DFT results

With harmonic transition-state theory on optB88-vdW//rev-vdW-DF2, we obtain for the reaction Mo((CH3)3CN)2(N(CH3)2)* → Mo((CH3)3CN)2* + N(CH3)2* on Si-terminated tetragonal MoSi2(112) (remark: the same calculation in rev-vdW-DF2 missed its lab check on barriers; the barrier may be too low, as DFT didn't follow the whole path) a log10 k_fwd (s⁻¹) at 200 °C of 9.9, a log10 k_fwd (s⁻¹) at 300 °C of 10.6, a log10 k_fwd (s⁻¹) at 400 °C of 11.0 and a log₁₀(k_−1/s⁻¹), reverse step, per site with θ = 1 for each reacting adsorbate, T = 300 °C of 3.6.

With harmonic transition-state theory on optB88-vdW//rev-vdW-DF2, we obtain for the reaction CHNH* → CH* + NH* on Ru(0001) (remark: the same calculation in rev-vdW-DF2 missed its lab check on barriers) a log10 k_fwd (s⁻¹) at 200 °C of 4.3, a log10 k_fwd (s⁻¹) at 300 °C of 5.8, a log10 k_fwd (s⁻¹) at 400 °C of 6.9 and a log₁₀(k_−1/s⁻¹), reverse step, per site with θ = 1 for each reacting adsorbate, T = 300 °C of -3.2.

Calculations on CHCHCHCHCHO* + O* → CHCCHCHCHO* + OH* on Mo(110) with harmonic transition-state theory on optB88-vdW//rev-vdW-DF2 (remark: the same calculation in rev-vdW-DF2 missed its lab check on barriers) yield a log10 k_fwd (s⁻¹ per site, unit coverages) at 200 °C of -3.5, a log10 k_fwd (s⁻¹ per site, unit coverages) at 300 °C of -0.5, a log10 k_fwd (s⁻¹ per site, unit coverages) at 400 °C of 1.6 and a log₁₀(k_−1/s⁻¹), reverse step, per site with θ = 1 for each reacting adsorbate, T = 300 °C of 3.0.

With harmonic transition-state theory on rev-vdW-DF2, we obtain for the reaction RhO(chd)* → Rh(chd)* + O* on Rh(211) (chd: 1,3-cyclohexadiene) (remark: this method missed its lab check on barriers) a log10 k_fwd (s⁻¹) at 200 °C of 11.4, a log10 k_fwd (s⁻¹) at 300 °C of 11.6, a log10 k_fwd (s⁻¹) at 400 °C of 11.7 and a log₁₀(k_−1/s⁻¹), reverse step, per site with θ = 1 for each reacting adsorbate, T = 300 °C of 8.2.

With harmonic transition-state theory on r2SCAN+rVV10//rev-vdW-DF2, we obtain for the reaction Ir(cyclo[CH2CHCHCHCHCH])(MeCp)* → Ir(MeCp)* + cyclo[CH2CHCHCHCHCH]* on Ir(111) (remark: the same calculation in rev-vdW-DF2 missed its lab check on barriers; the barrier may be far too high, as the path may not begin at the reactant's lowest pose) a log10 k_fwd (s⁻¹) at 200 °C of 5.6, a log10 k_fwd (s⁻¹) at 300 °C of 7.1, a log10 k_fwd (s⁻¹) at 400 °C of 8.2 and a log₁₀(k_−1/s⁻¹), reverse step, per site with θ = 1 for each reacting adsorbate, T = 300 °C of -2.0.